{"formula": "ZnBa₂As₂", "sg": "Ibam", "xc": "r2SCAN+rVV10", "average partial charge on barium by Bader partitioning [e]": 1.31, "average partial charge on zinc by Bader partitioning [e]": 0.38, "average partial charge on arsenic by Bader partitioning [e]": -1.50}